Computed values

formula; system; theory; remark; ΔE_ads, reactive, from the gas phase (exothermic < 0) [eV]
butanal adsorbed on Si(100)-(2×1), with one OH and one H on each dimer, and every OH on the same side of the row; coverage 0.85 per nm², reacted: its O on 1 Si, 1 of its C on 1 Si, inserted into a surface bond, and in the surface 1 Si-Si bond opened; HSE06-D3//r²SCAN+rVV10; "not checked against measurements; other products may be lower"; -1.82
EtSH adsorbed on dried amorphous SiO2, with strained, exposed Si and 1.4 free OH per nm²; coverage 0.69 per nm², reacted: split into C2H5S (on Si) and H (on O), 1 S-H bond opened; rev-vdW-DF2//r²SCAN+rVV10; "the same calculation in r2SCAN+rVV10 missed its lab check; one small patch, and a learned potential made the glass; the surface is metastable, as it has a lower form; other products may be lower"; -1.05